Q: What does PBEsol give for Mg diffusion along the Σ11 (113)[1-10] symmetric tilt grain boundary in fcc Rh (remark: the same calculation in r2SCAN missed its lab check)?
A: The migration barrier of the pair of substitutional Mg and a vacancy on Rh sites (along [1-10]) is 1.43 eV and the migration barrier of the pair of substitutional Mg and a vacancy on Rh sites (along [33-2]) is 2.30 eV.